formula	case	theory	remark	result
the reaction SiCl3F* → SiCl2F* + Cl* on Ru/Si-terminated CsCl-type RuSi(110)	-	harmonic transition-state theory on RPBE//rev-vdW-DF2	DFT didn't follow the whole path	log10 of the reverse reaction rate per site in s⁻¹ at unit coverages and 300 °C -2.0; reactive sticking coefficient at 300 °C (log10) -16.7
CHC(ads) → CH(ads) + C(ads) on mixed-terminated (Ni/Si) NiSi(111)	-	harmonic transition-state theory on r2SCAN+rVV10//rev-vdW-DF2	the same calculation in rev-vdW-DF2 missed its lab check on barriers; the surface itself rearranges; the saddle has no imaginary mode on a rigid slab; the barrier may be too low, as DFT didn't follow the whole path	log10 of the reverse reaction rate per site in s⁻¹ at unit coverages and 300 °C -3.6
reaction Ni(acac)* → Ni* + acac* on Al/Ni-terminated NiAl(110) precovered with 12.8 Al per nm²	0.94 nm² cell, acac: acetylacetonate	harmonic transition-state theory on r2SCAN+rVV10//rev-vdW-DF2	the same calculation in rev-vdW-DF2 missed its lab check on clean surfaces' barriers; the surface itself rearranges	log10 of the reverse reaction rate per site in s⁻¹ at unit coverages and 300 °C 3.2
dissociation of adsorbed Al(CH$_{3}$)$_{3}$I into adsorbed Al(CH$_{3}$)$_{2}$I and CH$_{3}$ on the Al-terminated Al$_{3}$Ti(110) surface	-	harmonic transition-state theory on r2SCAN+rVV10//rev-vdW-DF2	the same calculation in rev-vdW-DF2 missed its lab check on barriers; an adsorbate has partly split; only an estimate, as no saddle converged	log10 of the reverse reaction rate per site in s⁻¹ at unit coverages and 300 °C 5.7